Calculated properties

We ran LAK on cubic perovskite BaTiO₃ and found that its energy relative to the Amm2 structure is 7.68 meV/atom.